Calculated properties

Crystal  Space group  System  Functional  E_strain [meV atom⁻¹]  Average in-plane stress (tensile positive) [GPa]
Pb2SnTiO6  P4mm  (001) plane strained biaxially by -4.5%  PET-OMat-S (machine-learned potential)  4.731  -2.436
zinc silicon nitride (ZnSiN2)  P3m1  (0001) plane strained biaxially by +2.4%  AM05  13.35  8.821